Simulation summary

DFT-HSE06 run on BaPtZn in P6_3/mmc, +2% axial strain in the [11-20] direction finished: calculated band gap = 0.00 eV
LC-ωPBE run on LiZn2AlO4 in I-42m finished: calculated band gap = 9.76 eV
HSE12+SOC run on Cl4OW in I4 finished: calculated band gap = 3.22 eV
DFT-r2SCAN run on AsNO in Cc, same cell size and shape as PNO finished: calculated band gap = 3.18 eV
PBE0 run on I4InNaRb2 in P2/m, +1.5% (100) biaxial strain finished: calculated band gap = 4.16 eV
DD-r2SCANH run on BaBrCl in P4/nmm finished: calculated band gap = 7.34 eV
PBEsol+DMFT run on MoS2SnTe2 in P-6m2 finished: calculated band gap = 0.00 eV
TM run on chalcopyrite AlCuTe2 finished: calculated band gap = 1.42 eV; vs experimental value: band gap 2.06 eV (approximate)
DFT-PBEsol run on antifluorite Ca2Si finished: calculated band gap = 0.47 eV; vs experimental value: Ca2Si (Pnma): band gap 0.9 eV (298 K)
DFT-PBEsol run on Ca2SnGeSe4 in P2/m finished: calculated band gap = 0.87 eV
DFT-HSE06 run on N6Ti2W3Zr in P4/mmm, same cell size and shape as Hf3ZrTi2N6 finished: calculated band gap = 0.00 eV
HSE12s+SOC run on AgAuCu2 in Pmmm finished: calculated band gap = 0.00 eV